Within HSE06 (partly with r2SCAN force constants) + T-matrix, Sn substituting for Al in AlN (in the q = -1 charge state) (remark: not checked against measurements; the defect's scattering is probably a little low; a charged defect's resonance can depend on the cell's size) is found to have a lowest frequency of resonant phonon scattering, identified from phase shifts, sharp or broad of 2.4 THz.